First-principles data

When ordered NiPS1.5Se1.5 (space group R3) is calculated with LDA (remark: doubtful: it includes the strain energy of another functional's geometry), the E_form is -0.20 eV/atom.